Compound	Case	Theory	Remark	Shortest Ti-N bond distance [Å]	Maximum bond distance r_max(Ti–N) [Å]	Bond length between surface Ti and adsorbate Cl [Å]
bare TiN(100) surface	surface Ti atom (bonded to 5 N, and to Cl of the adsorbate; 0.1 Å below the adsorbate-free surface's top heavy atom; one of 2 alike) beside the adsorbed product of the step HfCl3* → HfCl2* + Cl* (earlier: HfCl4 dissociates at its bond to Cl), surface concentration Γ = 0.86 nm⁻²	r2SCAN+rVV10	the product may have lower forms	2.04	2.23	2.65